DFT results

SiGe3C4 (P-43m)
functional: DFT-PBEsol
remark: without LO-TO splitting
maximum zone-center phonon frequency (no LO-TO splitting): 776 cm⁻¹

Mn₂PCl (#166)
functional: DFT-PBEsol
remark: not the ground state
enthalpy of formation: -0.28 eV/atom

CoNi3Si8 (C2/m), -1% biaxial strain in the (100) plane
functional: DFT-PBEsol
volume per atom: 12.6 Å3/atom

ordered GaTe₀.₂₅Se₀.₇₅ (#156), -3% (0001) biaxial strain
functional: PBE+D3(BJ)
strain perpendicular to the (0001) plane: 1.538 %